Simulation summary

1. the gas-phase reaction Ga(iPr)3 → Ga(iPr)2 + iPr: CCSD(T)//PBE0-D3(BJ) (remark: not checked against measurements) BDE at 298 K 279.1 kJ mol⁻¹
2. aqueous conversion of [Ge(H2PO4)2(OH)2(H2O)] (trigonal bipyramidal, singlet, ligand bound by 2 phosphoryl O, protonated at phosphoryl O ×4) to [Ge(H2PO4)(H3PO4)(OH)3] (trigonal bipyramidal, singlet, ligand bound by 2 phosphoryl O, protonated at phosphoryl O ×5), balanced by liquid water; ligand, in any protonation state: phosphate: PBE0-D3(BJ)/SMD//B3LYP-D4 with no outer waters (remark: not checked against measurements) ΔG° at 25 °C 1.5 kJ mol⁻¹
3. an O vacancy with 2 N in place of 2 O beside it near the interface of amorphous HfO2 on amorphous In2O3, 5.4 Å into the amorphous HfO2 from interface 1: HSE06 (remark: one site in one model) net spin polarization N↑ − N↓ in charge state +1 1 Bohr magnetons, maximum Hirshfeld spin moment on a single atom (N), charge state +1 0.39 Bohr magnetons
4. HCl adsorbed on NiAl(110) exposing both Al and Ni atoms: optB88-vdW//rev-vdW-DF2 (remark: the same calculation in rev-vdW-DF2 missed its lab check) adsorption energy E_ads (negative = bound) -0.27 eV
5. amorphous Ga-Zn oxide (Ga:Zn = 5:1), O atom (bonded to 2 Ga and 1 Zn; 3.01 Å from the defect) at an O vacancy (charge 0; the missing O was bonded to 3 Ga; nearest metals Ga at 1.4 Å, Ga at 1.5 Å, Ga at 2.1 Å, Ga at 3.2 Å and Ga at 3.3 Å): r²SCAN (remark: such values missed their lab check; a learned potential made the glass) ¹⁷O quadrupolar coupling constant C_Q 5.40 MHz, electric-field-gradient (EFG) asymmetry η 0.28
6. fluorinated wurtzite ZnO(10-10), with 11.9 F per nm², ligand transfer F* + AlCl3 → Cl* + AlFCl2, which hands Cl to a top Zn atom (originally bonded to 4 F and 1 O), 1.34 nm² cell: HSE06-D3(BJ)//r2SCAN+rVV10 (remark: not checked against measurements; a ligand has nearly transferred in the adsorbed state; the surface is metastable, as it has a lower form) E_ads of the reactant prior to reaction (more negative = stronger binding) -2.08 eV
7. the reaction CHOH* → COH* + H* on Mo(110): harmonic transition-state theory on rev-vdW-DF2 (remark: this method missed its lab check on barriers) log10 of the forward rate constant in s⁻¹ at 200 °C 12.5, log10 of the forward rate constant in s⁻¹ at 300 °C 12.7, log10 of the forward rate constant in s⁻¹ at 400 °C 12.8, log10 k_b (s⁻¹ per site, unit coverages) at 300 °C 4.7
8. amorphous multicomponent oxide with In, Ga and Zn cations in a mole ratio of 1:1:4, In atom (neighbours O at 2.09, 2.11, 2.11, 2.16 and 2.22 Å; nearest metal Zn at 2.96 Å; 4.81 Å from the defect) at an O vacancy holding one H (charge 0; as H on metal; the missing O was bonded to 1 Ga and 2 Zn; nearest metals Ga at 1.8 Å, Zn at 1.9 Å, Zn at 2.1 Å, Zn at 3.2 Å and Zn at 3.2 Å): HSE06 on r2SCAN geometries (remark: a learned potential made the glass; this form is never the stable one in HSE06) s contribution to the local spin moment in the PAW sphere 0.003 electrons, p-projected spin density integrated over the atomic PAW sphere 0.002 electrons, d spin density integrated over the atom's PAW sphere 0.001 electrons
9. step Al(CH3CH(CH2)CH3)F2* → AlF2* + CH3CH(CH2)CH3* on the Al/Ir-terminated IrAl(110) surface: RPBE//rev-vdW-DF2 (remark: an earlier saddle may be higher; no saddle was found on the path) maximum energy along the proposed reaction path, relative to the adsorbed reactant 0.54 eV, barrier along the proposed path, relative to the gas-phase reactant -0.64 eV
10. amorphous multicomponent oxide with In, Ga and Zn cations in a mole ratio of 1:2:1, O atom (neighbours Ga at 1.85 Å (which has 4 O), Ga at 1.86 Å (4 O), Ga at 1.88 Å (5 O); 2.97 Å from the defect) at an O vacancy holding one H (charge +1; as H on metal; the missing O was bonded to 3 Ga; nearest metals Ga at 1.9 Å, Ga at 2.3 Å, Ga at 2.3 Å, Zn at 2.5 Å and Ga at 3.4 Å): HSE06 on r2SCAN geometries (remark: such values missed their lab check; a learned potential made the glass) ¹⁷O quadrupolar coupling constant C_Q 5.78 MHz, electric-field-gradient (EFG) asymmetry η 0.43
11. a-HfO2 (6.7 OH/nm²), reaction C5H13O2Si* + H* → C3H8 + C2H6O2Si* at a full inhibitor layer of trimethoxy(propyl)silane (bound by Si(nPr)(OMe)3 + H* → SiC5H13O2* + CH4O; 2.5 per nm²), 1.19 nm² supercell: transition-state theory on r2SCAN+rVV10 (remark: this method missed its lab check on layers' densities and losses; one patch of a glass that a learned potential made; with estimated vibrations) log10 of the forward-reaction A-factor (in 1/s) at 250 °C 14.3, log10 of the forward reaction rate constant in s⁻¹, T = 250 °C -7.1
12. Sr-substituted rocksalt MgO (8 Sr_Mg per 16-f.u. cell), single stress-free SQS cell, P1, axes a_pc ≤ b_pc ≤ c_pc: PBEsol (remark: not checked against measurements; includes local shifts around the defects) mean Mg polar displacement ⟨u_a⟩ 0.082 Å, average polar displacement of Mg along b 0.037 Å, site-averaged Mg polar displacement δ_c 0.108 Å, polarization estimated from nominal ionic charges 7.1 μC/cm²
13. gaseous Si(CF3), name: (trifluoromethyl)silicon: binary-encounter-Bethe (BEB) theory on Hartree-Fock orbitals with an ωB97M-V threshold (remark: not checked against measurements) 10 eV total electron ionisation (EI) cross-section 0.289 Å², 12 eV total electron ionisation (EI) cross-section 0.665 Å², 15 eV total electron ionisation (EI) cross-section 1.32 Å², 20 eV total electron ionisation (EI) cross-section 2.34 Å², 30 eV total electron ionisation (EI) cross-section 4.45 Å², 50 eV total electron ionisation (EI) cross-section 6.51 Å²
14. single Mo adatom on the Cu_0.75Ag_0.25 top layer of Cu(111): transition-state theory on PBEsol with r2SCAN+rVV10's prefactor (remark: not checked against measurements; the added element's arrangement is assumed) rate constant k_hop(25 °C) per path, easiest direction 400000 s⁻¹, rate constant k_hop(100 °C) per path, easiest direction 9e+06 s⁻¹, rate constant k_hop(250 °C) per path, easiest direction 3.1e+08 s⁻¹, rate constant k_hop(400 °C) per path, easiest direction 2.2e+09 s⁻¹
15. P-doped 3C-SiC (F-43m) with 3.12% of the Si sites substituted (1.5×10²¹ cm⁻³), periodic dopants in the neutral charge state, lattice vectors of the r2SCAN-relaxed undoped host, spin-orbit effects omitted: TASK on r2SCAN geometries (remark: the same calculation in HSE06 missed its lab check) calculated change in E_g on adding as many electrons to the undoped host in jellium -0.045 eV, optical effective mass for the same electron doping modelled by a uniform neutralising background instead of dopants 0.346 m0, intraband plasma frequency of the pure host at equal electron doping with a homogeneous neutralizing background 2.45 eV
16. S in place of one Mo atom 1.1 Å below the Si-terminated tetragonal MoSi2(112) surface, S relaxes off the site: rev-vdW-DF2 (remark: metastable, as the impurity lies lower away from the site) Δz of S from the topmost clean-surface atoms (positive outward) 0.91 Å, deviation of the sulfur atom from the regular lattice position 2.38 Å, S–Si NN distance 2.16 Å, Bader charge on S -1.10 e, maximum host-atom displacement Δr_max 0.80 Å
17. a-Al2O3 (7.2 OH/nm²), butylsilane adsorbed, 10 Pa gas pressure, 1.11 nm² cell: transition-state theory on r2SCAN+rVV10 (remark: not checked against measurements; includes a surface proton's move; one patch of a glass that a learned potential made; the slab has a lower form) log10 θ_eq of the intact molecule at 250 °C, neglecting reactions -6.8
18. isolated H adatom on single-layer MoS2: transition-state theory on r2SCAN+rVV10 (remark: this method missed its lab check on barriers; a lower route may have been missed) rate constant k_hop(25 °C) per path, easiest direction 8.1e+07 s⁻¹, rate constant k_hop(100 °C) per path, easiest direction 9.3e+08 s⁻¹, rate constant k_hop(250 °C) per path, easiest direction 1.6e+10 s⁻¹, rate constant k_hop(400 °C) per path, easiest direction 8e+10 s⁻¹
19. Xe–W pair (neutral atoms, isolated), b = 0 trajectory on the lowest electronic state found, as a function of relative translational energy: scalar-relativistic MP2 (remark: not checked against measurements; lacks spin-orbit coupling, which matters here) turning-point distance for a collision energy of 1 eV 2.455 Å, turning-point distance for a collision energy of 10 eV 1.869 Å, turning-point distance for a collision energy of 30 eV 1.594 Å, turning-point distance for a collision energy of 100 eV 1.286 Å
20. gas-phase dissociative ionization e⁻ + NHiPr → iPr + NH⁺ + 2 e⁻, parent molecule: isopropylaminyl radical: CCSD(T)//ωB97X-D3(BJ) (remark: not checked against measurements; a ground state's spin is unsure; spin-contaminated) 0 K thermochemical limit for the reaction 16.77 eV
21. zinc-blende AlP (F-43m), Co on Al's site, charge -1, 3 unpaired electrons, no free-carrier scattering, 1e20 defects/cm³: HSE06 (partly with r2SCAN force constants) + T-matrix and Boltzmann transport (remark: the same calculation in r2SCAN missed its lab check on dopants that give free carriers; leaves out scattering by the defect's spin or reorientation) average phonon-defect relaxation rate 1/τ at 1 THz, mass mismatch only 0.051 ns⁻¹, average phonon-defect relaxation rate 1/τ at 1.5 THz, mass mismatch only 0.32 ns⁻¹, average phonon-defect relaxation rate 1/τ at 2 THz, mass mismatch only 1.4 ns⁻¹, average phonon-defect relaxation rate 1/τ at 3 THz, mass mismatch only 25 ns⁻¹, average phonon-defect relaxation rate 1/τ at 4 THz, mass mismatch only 51 ns⁻¹, average phonon-defect relaxation rate 1/τ at 6 THz, mass mismatch only 28 ns⁻¹
22. wurtzite-structure ZnO with 12.5% cation-site occupancy by lanthanum and 6.25% charge-compensating metal-site vacancies, zero pressure, one Zn39La6O48 SQS: LDA (remark: the same calculation in r2SCAN+rVV10 missed its lab check; the cell is held, and may deform if free) optical dielectric constant normal to the c-axis 4.64, high-frequency relative permittivity ε_∞ along c 4.73
23. reaction Ru(cyclo[CH2CHCHCHCHCH])(CO)3* → Ru(CO)3* + cyclo[CH2CHCHCHCHCH]* on Ru/Si-terminated CsCl-type RuSi(110): harmonic transition-state theory on r2SCAN+rVV10//rev-vdW-DF2 (remark: the same calculation in rev-vdW-DF2 missed its lab check on barriers; only an estimate, as no saddle converged) log10 of the forward rate constant in s⁻¹ at 200 °C 8.3, log10 of the forward rate constant in s⁻¹ at 300 °C 9.2, log10 of the forward rate constant in s⁻¹ at 400 °C 9.8, log10 k_b (s⁻¹ per site, unit coverages) at 300 °C 2.1
24. InGaZnO4 (amorphous, low density, 5.24 g/cm³), Zn atom (bonded to 4 O at 1.91 to 2.08 Å), pristine, quenched model 4: r2SCAN with semicore states (remark: such values missed their lab check; a learned potential made the glass) C_Q(⁶⁷Zn) -8.3 MHz